TiWRu2Si4 [P2/m, monoclinic] by r2SCAN => mean distance between the ruthenium site and the 6 closest atoms 2.469 Å